{"compound": "Pt3Ag2", "space_group": "R-3m", "system": "neutral silver vacancy (V_Ag), supercell size: 35 atoms", "method": "GGA-PBEsol", "mean density of states in a window of roughly ±0.4 eV centred on EF [states/eV per atom]": 0.865}